Computed values

Formula	Symmetry	Functional	Result
intermetallic Sr2Ag4ZnAl3	#115	r2SCAN	second-order elastic constant C11 103 GPa; second-order elastic constant C12 24.1 GPa; second-order elastic constant C13 57.4 GPa; second-order elastic constant C33 74.3 GPa; second-order elastic constant C44 23.1 GPa; second-order elastic constant C66 12.5 GPa
YNi4Si	Cmmm	r2SCAN	second-order elastic constant C11 256 GPa; second-order elastic constant C12 102 GPa; second-order elastic constant C13 114 GPa; second-order elastic constant C22 287 GPa; second-order elastic constant C23 118 GPa; second-order elastic constant C33 323 GPa
magnesium iridium indium boride Mg2Ir4In2B	#139	r2SCAN	second-order elastic constant C11 314 GPa; second-order elastic constant C12 78.3 GPa; second-order elastic constant C13 121 GPa; second-order elastic constant C33 257 GPa; second-order elastic constant C44 41.6 GPa; second-order elastic constant C66 84.3 GPa
C18H12F4MnN2O6	#2	r2SCAN+rVV10	second-order elastic constant C24 -6.8 GPa; second-order elastic constant C25 -2.8 GPa; second-order elastic constant C26 19.1 GPa; second-order elastic constant C34 -5.1 GPa; second-order elastic constant C35 -2.0 GPa; second-order elastic constant C36 14.1 GPa
potassium lithium silicide K3LiSi4	#62	r2SCAN	second-order elastic constant C11 37.2 GPa; second-order elastic constant C12 11.7 GPa; second-order elastic constant C13 11.3 GPa; second-order elastic constant C22 34.5 GPa; second-order elastic constant C23 13.7 GPa; second-order elastic constant C33 34.1 GPa
VCoSi	Pnma	r2SCAN	second-order elastic constant C44 137 GPa; second-order elastic constant C55 138 GPa; second-order elastic constant C66 160 GPa
barium antimonide Ba3Sb	#62	r2SCAN+rVV10	second-order elastic constant C11 34.8 GPa; second-order elastic constant C12 15.0 GPa; second-order elastic constant C13 11.1 GPa; second-order elastic constant C22 25.1 GPa; second-order elastic constant C23 8.3 GPa; second-order elastic constant C33 21.3 GPa
Cs2PO3F	#62	r2SCAN	second-order elastic constant C11 41.7 GPa; second-order elastic constant C12 17.6 GPa; second-order elastic constant C13 17.6 GPa; second-order elastic constant C22 44.0 GPa; second-order elastic constant C23 18.1 GPa; second-order elastic constant C33 43.5 GPa